| compound | case | method | remark | result |
|---|---|---|---|---|
| a-HfO₂ with an OH site density of 6.7 sites/nm² | (cyclopentadienyl)tris(dimethylamido)hafnium adsorbed on a full inhibitor layer of 1,2,4-triazole (bound by triazole + OH* → C2H2N3* + H2O; 4.2 per nm²), less one molecule per cell,, at a gas pressure of 10 Pa, in a 1.19 nm² simulation cell | transition-state theory on HSE06-D3(BJ)//r2SCAN+rVV10 | not checked against measurements; one patch of a glass that a learned potential made; with estimated vibrations | base-10 logarithm of the equilibrium fractional coverage of the intact adsorbate at 250 °C, without reactions -5.2 |
| amorphous WO3 with 4.1 OH per nm² (a model of tungsten's native oxide) | MoO2Cl2 adsorbed on a full inhibitor layer of butylphosphonic acid (bound by BuPO3H2 + OH* → PC4H10O3* + H2O; 1.4 per nm²), 1.46 nm² cell, gas at 10 Pa | transition-state theory on r2SCAN+rVV10 | not checked against measurements; one patch of a glass that a learned potential made; with estimated vibrations | base-10 logarithm of the equilibrium fractional coverage of the intact adsorbate at 400 °C, without reactions -8.6 |
| a-MoO₃ with 4.1 OH/nm² (Mo native oxide model) | reaction O-H* + Ru(EtCp)2 → O-Ru(EtCp)* + EtCpH (Ru(EtCp)2 = bis(ethylcyclopentadienyl)ruthenium) at a full inhibitor layer of bis(dimethylamino)dimethylsilane (bound by SiMe2(NMe2)2 + H* → SiC4H12N* + C2H7N; 2.0 per nm²), less one molecule per cell,, at a gas pressure of 10 Pa, in a 1.46 nm² simulation cell | transition-state theory on optB88-vdW//r2SCAN+rVV10 | not checked against measurements; from a constrained structure, not a true saddle; one patch of a glass that a learned potential made; the adsorbed precursor is ionized, so this holds only at about one per cell; with estimated vibrations | log10 of the net turnover frequency in s⁻¹ at 150 °C, neglecting competing reactions -8.6; log10 of the net turnover frequency in s⁻¹ at 250 °C, neglecting competing reactions -6.9; log10 of the net turnover frequency in s⁻¹ at 350 °C, neglecting competing reactions -5.9 |
| clean tungsten (110) surface | reaction C5H14NSi* → CH2* + C4H12NSi* at a full inhibitor layer of (dimethylamino)trimethylsilane (bound by SiMe3(NMe2) → SiC5H14N* + ½ H2; 2.0 per nm²), supercell area of 1.48 nm² | transition-state theory on rev-vdW-DF2//r2SCAN+rVV10 | r2SCAN+rVV10 missed its lab check on layers' densities and losses; faster ways of decomposing weren't searched; the product can fall back, so it assumes a further step that takes 1 s; the products may lie far above their lowest places; with estimated vibrations | log10 of the net turnover frequency in s⁻¹ at 150 °C, neglecting competing reactions 2.3; log10 of the net turnover frequency in s⁻¹ at 250 °C, neglecting competing reactions 1.7; log10 of the net turnover frequency in s⁻¹ at 350 °C, neglecting competing reactions 1.3; log10 of the net turnover frequency in s⁻¹ at 450 °C, neglecting competing reactions 0.9 |
| TiN (100), bare | reaction [C8H17O3P]H* + RuO4 → [C8H17O3P]RuO3(OH)* at a full inhibitor layer of octylphosphonic acid (bound by OctPO3H2 → PC8H18O3* + ½ H2; 5.0 per nm²), at a gas pressure of 10 Pa, in a 1.78 nm² simulation cell | transition-state theory on r2SCAN+rVV10 | not checked against measurements; its electronic state is in doubt; with estimated vibrations | log10(A / s⁻¹) for the reaction from the adsorbed state at 250 °C 13.2 |
| Si(110), with one H on each top Si atom | reaction Mo(CO)6 → Mo(CO)5* + CO, 1.25 nm² cell, gas at 10 Pa | transition-state theory on optB88-vdW//r2SCAN+rVV10 | r2SCAN+rVV10 missed its lab check on sticking probabilities | log10 of the net turnover frequency in s⁻¹ at 150 °C, neglecting competing reactions -12.0; log10 of the net turnover frequency in s⁻¹ at 250 °C, neglecting competing reactions -9.6; log10 of the net turnover frequency in s⁻¹ at 350 °C, neglecting competing reactions -7.9; log10 of the net turnover frequency in s⁻¹ at 450 °C, neglecting competing reactions -6.7 |
| hydroxylated monoclinic ZrO2(-111), with 4.5 bridging OH per nm², carrying the product of O-H* + Ru(dmpd)2 → O-Ru(dmpd)* + Hdmpd | reaction Ru(dmpd)* + H2 → RuH* + Hdmpd, 1.33 nm² cell, gas at 10 Pa | transition-state theory on r2SCAN+rVV10 | not checked against measurements; a structure isn't fully relaxed; includes a rearrangement of the surface; the precursor's own reaction is doubtful; the product can fall back, so it assumes a further step that takes 1 s; with estimated vibrations | log10 of the net turnover frequency in s⁻¹ at 150 °C, neglecting competing reactions -12.2; log10 of the net turnover frequency in s⁻¹ at 250 °C, neglecting competing reactions -12.0; log10 of the net turnover frequency in s⁻¹ at 350 °C, neglecting competing reactions -11.9; log10 of the net turnover frequency in s⁻¹ at 450 °C, neglecting competing reactions -11.8 |
| bare Rh(111) | reaction Ru(EtCp)2 → C14H17Ru* + H* (by C-H scission; Ru(EtCp)2 = bis(ethylcyclopentadienyl)ruthenium) at a full inhibitor layer of butanethiol (bound by BuSH → C4H9S* + ½ H2; 7.0 per nm²), 0.99 nm² cell | r2SCAN+rVV10 | not checked against measurements; a surface atom is drawn up, over an unknown barrier; from a constrained structure, not a true saddle; r2SCAN+rVV10's magnetism here may be an artefact | transition-state energy relative to the separated reactants 4.84 eV; reaction barrier from the adsorbed state 5.45 eV; ΔE‡ shift of the TS level by the inhibitor (inhibited − uninhibited, best site on each) 6.69 eV |
| clean cobalt (0001) surface | reaction [C3H9O3Si]* + MoCl5 → Cl* + [C3H9O3Si]MoCl4* at a full inhibitor layer of trimethoxy(propyl)silane (bound by Si(nPr)(OMe)3 → SiC6H15O3* + ½ H2; 1.4 per nm²), less one molecule per cell,, at a gas pressure of 10 Pa, in a 1.47 nm² simulation cell | transition-state theory on r2SCAN+rVV10 | not checked against measurements; a higher saddle may lie on the way; an upper limit; its electronic state is in doubt; other bonds change too; with estimated vibrations | log10 of the net turnover frequency in s⁻¹ at 250 °C, neglecting competing reactions 4.1; log10 of the net turnover frequency in s⁻¹ at 400 °C, neglecting competing reactions 4.1; log10 of the net turnover frequency in s⁻¹ at 550 °C, neglecting competing reactions 4.0 |
| (0001) surface of wurtzite CoO bearing 5.7 bridging OH groups per square nanometre, representing cobalt native oxide | reaction O-H* + SiMe2(NMe2)2 → O-SiMe2(NMe2)* + HNMe2 (SiMe2(NMe2)2 = bis(dimethylamino)dimethylsilane), at a gas pressure of 10 Pa, in a 1.40 nm² simulation cell | transition-state theory on HSE06-D3(BJ)//r2SCAN+rVV10 | not checked against measurements; with estimated vibrations | kB T² d ln k_des/dT for the gaseous product at 250 °C 0.35 eV; log10 k_des (k_des in s⁻¹) for the gaseous product at 250 °C 13.0 |
| bare C54-TiSi2(001) | reaction C5H4N* + H2 → pyridine + H* at a full inhibitor layer of pyridine (bound by pyridine → C5H4N* + H*; 3.8 per nm²), 1.57 nm² cell, gas at 10 Pa | transition-state theory on r2SCAN+rVV10 | this method missed its lab check on layers' densities and losses; may be too slow, as its settled product isn't used; other bonds change too; the slab has a lower form | kB T² d ln k_des/dT for the gaseous product at 250 °C 1.20 eV; log10 of the prefactor of desorption of the gaseous product in s⁻¹ at 250 °C 17.1; log10 k_des (k_des in s⁻¹) for the gaseous product at 250 °C 5.6 |
| clean platinum (111) surface | reaction Hf(NMe2)4 → C8H23HfN4* + H* (by C-H scission; Hf(NMe2)4 = tetrakis(dimethylamido)hafnium) at a full inhibitor layer of butylphosphonic acid (bound by BuPO3H2 → PC4H10O3* + ½ H2; 4.8 per nm²), less one molecule per cell,, at a gas pressure of 10 Pa, in a 1.67 nm² simulation cell | transition-state theory on rev-vdW-DF2//r2SCAN+rVV10 | not checked against measurements; the reference layer relaxed to a lower form; with estimated vibrations | log10 of the first-order rate constant for reaction of the adsorbed species, in s⁻¹, at 250 °C -9.8 |
| a-SiO₂ with an OH site density of 4.1 sites/nm² | reaction O-[C3H9Si]* + Mo(MeCp)(CO)2(NO) → O-Mo(CO)2(NO)* + [C3H9Si]MeCp (Mo(MeCp)(CO)2(NO) = dicarbonyl(methylcyclopentadienyl)(nitrosyl)molybdenum) at a full inhibitor layer of (dimethylamino)trimethylsilane (bound by SiMe3(NMe2) + H* → SiC3H9* + C2H7N; 2.8 per nm²), less one molecule per cell,, supercell area of 1.45 nm² | ωB97M-V//r2SCAN+rVV10 | not checked against measurements; a higher saddle may lie on the way; an unconfirmed saddle; one patch of a glass that a learned potential made; the slab has a lower form | transition-state energy relative to the separated reactants 2.91 eV; reaction barrier from the adsorbed state 3.70 eV |
| amorphous Al2O3 with 7.2 OH per nm² | WOCl4 adsorbed on a full inhibitor layer of (dimethylamino)trimethylsilane (bound by SiMe3(NMe2) + H* → SiC3H9* + C2H7N; 2.7 per nm²), less one molecule per cell,, 1.11 nm² cell | HSE06-D3(BJ)//r2SCAN+rVV10 | not checked against measurements; one patch of a glass that a learned potential made; the adsorbed precursor has a lower state, perhaps behind a barrier; the slab has a lower form | molecular adsorption energy (negative if bound) -1.53 eV |
| bare Cu(111) | reaction HfCl4 → HfCl3* + Cl* at a full inhibitor layer of hexafluoroacetylacetone (enol) (bound by Hhfac → C5HO2F6* + ½ H2; 2.7 per nm²), 1.48 nm² cell, gas at 10 Pa | transition-state theory on optB88-vdW//r2SCAN+rVV10 | not checked against measurements; from a constrained structure, not a true saddle; the inhibitors move aside, over an unknown barrier; the top may be a constrained point on the way into the layer; with estimated vibrations | log10 of the net turnover frequency in s⁻¹ at 150 °C, neglecting competing reactions -6.5; log10 of the net turnover frequency in s⁻¹ at 250 °C, neglecting competing reactions -5.1; log10 of the net turnover frequency in s⁻¹ at 350 °C, neglecting competing reactions -4.2 |
| non-crystalline RuO₂ skin on Ru(0001) carrying 3.8 OH groups per nm² (native oxide of ruthenium, modelled) | isopropoxodimethylaluminium adsorbed, supercell area of 1.57 nm² | transition-state theory on optB88-vdW//r2SCAN+rVV10 | not checked against measurements; a lower, reacted state exists; its electronic state is in doubt; one patch of a glass that a learned potential made; the adsorbed molecule has a nearly broken bond; the reference surface relaxed to a lower form | Arrhenius parameter Ea of molecular desorption at 250 °C 2.78 eV; log10 of the rate coefficient for molecular desorption in s⁻¹ at 150 °C -12.2; log10 of the rate coefficient for molecular desorption in s⁻¹ at 250 °C -5.8; log10 of the rate coefficient for molecular desorption in s⁻¹ at 350 °C -1.5; log10 of the rate coefficient for molecular desorption in s⁻¹ at 450 °C 1.6 |
| β-Si3N4(0001) with 6.0 OH and 6.0 NH per nm², carrying the product of O-H* + Mo(PhEt)2 → O-Mo(PhEt)(PhEt·H)* | H2 adsorbed, supercell area of 1.50 nm² | transition-state theory on r2SCAN+rVV10 | not checked against measurements; the reference surface relaxed to a lower form; the slab has a lower form | log10 of the prefactor of molecular desorption in s⁻¹ at 250 °C 12.8; log10 of the rate coefficient for molecular desorption in s⁻¹ at 250 °C 13.0; log10 of the rate coefficient for molecular desorption in s⁻¹ at 350 °C 13.0; log10 of the rate coefficient for molecular desorption in s⁻¹ at 450 °C 12.9 |
| clean c-TaN(100), distorted | reaction BuSH → SBu* + H* (by S-H scission, with the H going to the surface's N; BuSH = butanethiol), supercell area of 1.54 nm² | RPBE//r2SCAN+rVV10 | not checked against measurements; a structure isn't fully relaxed; its electronic state is in doubt; the ideal slab's distortion is peculiar to this cell | ΔEr for forming the adsorbed products from the non-interacting reactants 0.02 eV |
| bare Ge(100) slab with buckled Ge–Ge dimers in p(2×2) periodicity | reaction Si3H8 → SiH(SiH3)2* + H*, supercell area of 1.28 nm² | rev-vdW-DF2//r2SCAN+rVV10 | r2SCAN+rVV10 missed its lab check on barriers; a lower path may exist | reaction barrier from the adsorbed state 0.51 eV; transition-state energy relative to the separated reactants -0.09 eV |
| clean ruthenium (0001) surface | H2O adsorbed on a full inhibitor layer of CF3COOH (bound by CF3COOH → C2O2F3* + ½ H2; 6.3 per nm²), supercell area of 1.57 nm² | rev-vdW-DF2//r2SCAN+rVV10 | r2SCAN+rVV10 missed its lab check on layers' densities and losses | molecular adsorption energy (negative if bound) -1.07 eV |
| a-InGaZnO₄ with an OH site density of 6.9 sites/nm² | reaction O-H* + Ru(tmm)(CO)3 → O-Ru(CO)3(tmm·H)* (Ru(tmm)(CO)3 = tricarbonyl(trimethylenemethane)ruthenium) at a full inhibitor layer of aniline (bound by aniline + OH* → C6H6N* + H2O; 4.3 per nm²), less one molecule per cell,, supercell area of 1.16 nm² | r2SCAN+rVV10 | not checked against measurements; one patch of a glass that a learned potential made; the slab has a lower form | transition-state energy relative to the separated reactants 1.39 eV; reaction barrier from the adsorbed state 2.09 eV; ΔE‡ shift of the TS level by the inhibitor (inhibited − uninhibited, best site on each) 1.10 eV |
| Si0.5Ge0.5(100)-(2×1), with one H on each dimer atom versus amorphous Si3N4 with 4.3 NH2 and 4.3 NH per nm² | initial uptake of MoF6 with no inhibitor, precursor gas at 10 Pa | transition-state theory on r2SCAN+rVV10 (no better than guessing on published processes) | this method missed its lab check on sticking probabilities; first steps on ideal surfaces, not a film's selectivity; one patch of a glass that a learned potential made; the slab has a lower form; this approach missed its lab check on selectivity; uptake on H-terminated SiGe may be too high | uptake-rate ratio, H-terminated SiGe over Si₃N₄, as log10, at 400 °C -5.8; uptake-rate ratio, H-terminated SiGe over Si₃N₄, as log10, at 550 °C -4.2 |
| Si0.5Ge0.5(100)-(2×1), with one H on each dimer atom | reaction Si-H* + Hf(NEtMe)4 → Si-Hf(NEtMe)3* + HNEtMe (Hf(NEtMe)4 = tetrakis(ethylmethylamido)hafnium), 1.22 nm² cell | r2SCAN+rVV10 | one random arrangement of the alloy | H–N separation at the saddle point for the bond that forms 1.34 Å; Hf–Si separation at the saddle point for the bond that forms 4.46 Å; dTS(Si–H) of the bond cleaved in the reaction 1.81 Å; lower bound on the saddle-point imaginary frequency 942 cm^-1 |
| clean molybdenum (110) surface | H2 adsorbed on a full inhibitor layer of pivalic acid (bound by tBuCOOH → C5H9O* + O* + ½ H2; 2.6 per nm²), supercell area of 1.54 nm² | rev-vdW-DF2//r2SCAN+rVV10 | r2SCAN+rVV10 missed its lab check on layers' densities and losses | molecular adsorption energy (negative if bound) -0.06 eV |